According to r2SCAN+rVV10, Fm-3m LaMg3(111) on C2/m MgV2O6(001) (remark: this method failed a lab check: work of separation) has a work of separation of 3.82 J/m².